Ba2CaCu2ZnO6 (space group #123), (101) surface plane, 3.7 Å film by EV93 -> density of states within about 0.2 eV of the Fermi level 0.483 states/eV per atom
Hf3TaMn4 intermetallic (space group #123), (110) surface plane, 4.4 Å film by r2SCAN -> density of states within about 0.2 eV of the Fermi level 1.021 states/eV per atom, spin polarisation near the Fermi level -24.63 %, largest spin moment on one atom 3.284 μB
BaPt3 intermetallic (space group #166), (11-20) surface plane, 6.8 Å film by HSE06 -> density of states within about 0.2 eV of the Fermi level 0.600 states/eV per atom
AuAl intermetallic (space group #62), (010) surface plane, 3.5 Å film by PBEsol (remark: doubtful) -> density of states within about 0.2 eV of the Fermi level 0.461 states/eV per atom